Formula, Case, Functional, Remark, Stable charge state at the VBM of 4H-SiC [e], Equilibrium defect charge with EF aligned to the bottom of the conduction band of 4H-SiC [e]
B on C's site near the interface of SiO2 on the polar faces of 4H-SiC, "3.8 Å into the 4H-SiC from interface 1, the Si face, (0001), of 4H-SiC against SiO2", r2SCAN, one site in one model; shallow levels aren't counted, 0.00, -1